Computed values

Within PBEsol, SrPdMg (space group P6̄m2) is found to have a C13 of 28.72 GPa, a C33 of 41.09 GPa, a C44 of 21.71 GPa, a ħω_p (directional average) of 4.694 eV, an intraband plasma frequency ω_p (E ∥ ab) of 5.075 eV and a free-carrier plasma energy in the c direction of 3.818 eV.
Within PBEsol, NbRuNiAl (space group P4mm) is found to have a C13 of 186.7 GPa, a C33 of 251.8 GPa, a C44 of 89.50 GPa, a polycrystalline Poisson's ratio ν (Hill average) of 0.353, a longitudinal wave velocity of the polycrystalline aggregate of 5.872 km s⁻¹ and a transverse wave speed c_T in a polycrystalline solid of 2.798 km s⁻¹.